DFT results

With r2SCAN, we obtain for Mn2Al3 (space group P4132) (remark: without LO-TO splitting) a highest zone-center phonon of 367 cm⁻¹.

With r2SCAN+rVV10, we obtain for Re<sub>2</sub>O<sub>13</sub>S<sub>2</sub> (space group Pba2) (remark: without LO-TO splitting) a highest zone-center phonon of 1365 cm⁻¹.